DFT-r2SCAN predicts that GaMnNi₂ (I4/mmm) has a ρ_calc of 8.38 g/cm3, an energy above the convex hull of competing phases of -38 meV/atom, a cohesive energy of 4.23 eV per atom and a N(EF) of 0.35 per eV per atom. Experiment gives GaMnNi2 (Fm-3m) a density of 8.13 g/cm³ (single crystal).
DFT-r2SCAN gives Au₂Ni₄Si₇ (C2/m) a ρ_calc of 7.65 g/cm3, an energy above the convex hull of competing phases of -3 meV/atom, a cohesive energy of 4.81 eV per atom and a N(EF) of 0.14 per eV per atom.
DFT-r2SCAN predicts that Mn2ZnN (Cmcm) has a ρ_calc of 6.69 g/cm3, an energy above the convex hull of competing phases of 16 meV/atom, a cohesive energy of 3.57 eV per atom and a N(EF) of 0.30 per eV per atom.
r²SCAN+rVV10 gives NaIr(SO4)2 (C2/m) a ρ_calc of 4.75 g/cm3, an energy above the convex hull of competing phases of -4 meV/atom and a cohesive energy of 4.56 eV per atom.
r²SCAN+U gives CaFe₂O₁₂Si₄ (C2) a ρ_calc of 3.51 g/cm3 and an energy above the convex hull of competing phases of 21 meV/atom.
DFT-r2SCAN predicts that MgNi₂Sn (Fm-3m) has a ρ_calc of 7.58 g/cm3, an energy above the convex hull of competing phases of 14 meV/atom, a cohesive energy of 3.80 eV per atom and a N(EF) of 0.48 per eV per atom.
DFT-r2SCAN gives CoCuHf₂Sn₂ (P3m1) a ρ_calc of 10.88 g/cm3, a cohesive energy of 5.01 eV per atom and a N(EF) of 0.11 per eV per atom.
DFT-r2SCAN gives S₂Ta₂Te (P2₁/m) a ρ_calc of 8.83 g/cm3, an energy above the convex hull of competing phases of 45 meV/atom, a cohesive energy of 5.72 eV per atom and a N(EF) of 0.38 per eV per atom.
r²SCAN+rVV10 predicts that AsNdOZn (P4/nmm) has a ρ_calc of 6.87 g/cm3 and an energy above the convex hull of competing phases of -100 meV/atom.
r²SCAN+rVV10 gives cubic Na3PSe4 (I-43m) a ρ_calc of 3.63 g/cm3, an energy above the convex hull of competing phases of -24 meV/atom and a cohesive energy of 3.12 eV per atom.
DFT-r2SCAN predicts that C15 Co₂Nb (Fd-3m) has a ρ_calc of 8.99 g/cm3, an energy above the convex hull of competing phases of 15 meV/atom, a cohesive energy of 5.36 eV per atom and a N(EF) of 0.69 per eV per atom.
r²SCAN+rVV10 predicts that Ca₄S₅Sn (I4/mmm) has a ρ_calc of 3.15 g/cm3, an energy above the convex hull of competing phases of 27 meV/atom and a cohesive energy of 4.83 eV per atom.